Simulation summary

crystal  space group  system  theory  result
hexagonal WMoRu<sub>6</sub>  P-6m2, No. 187  -  PET-OMAD-S (machine-learned potential)  bulk modulus 304 GPa
InAl3N4  P3m1  -1.2% uniaxial strain along [0001]  DFT (PBEsol)  lattice constant a 3.217 Å; lattice constant c 10.34 Å; density 4.515 g/cm³; mean distance to the nearest neighbour 1.907 Å; shortest distance from Al to its first shell of neighbours 1.866 Å; longest distance from Al to its first shell of neighbours 1.937 Å
WTe<sub>2</sub>  -  two-dimensional (2D) nanosheet, in-plane ε<sub>xx</sub> = ε<sub>yy</sub> = +0.8%  CHGNet 0.3.0 (machine-learned potential)  lowest optical phonon at the zone centre (negative if imaginary) 81.34 cm⁻¹
orthorhombic Ta<sub>2</sub>O<sub>5</sub>  Cmmm, No. 65  +1.5% biaxial strain parallel to (001)  PET-MAD-S 1.6 (machine-learned potential)  energy relative to the unstrained cell 10.15 meV/atom; mean in-plane stress, positive in tension 7.610 GPa
rock-salt VO  -  -1.5% biaxial strain parallel to (110)  MACE-MPA-0 (machine-learned potential)  energy relative to the unstrained cell 3.629 meV/atom; mean in-plane stress, positive in tension -3.619 GPa
monoclinic FePS<sub>3</sub>  C2/m, No. 12  -  rVV10  lowest optical phonon at the zone centre (negative if imaginary) -35.27 cm⁻¹
trigonal Zn<sub>2</sub>SSe  P3m1, No. 156  -  DFT (PBEsol)  volume 20.7 Å³ per atom
β-Si3N4  P63/m  +2% biaxial strain in the (10-10) plane  DFT (PBEsol)  hole mass (harmonic mean over directions) 0.996 m_e; mean in-plane stress, positive in tension 8.945 GPa